DFT results

crystal	space group	theory	remark	energy of mixing from MgZn2Se2Te and MgCd2Se2Te in the Cmc21 structure [meV/atom]
MgZnCdSe2Te	Cmc21	PBEsol+D3	doubtful: it includes the strain energy of another functional's geometry	-4.993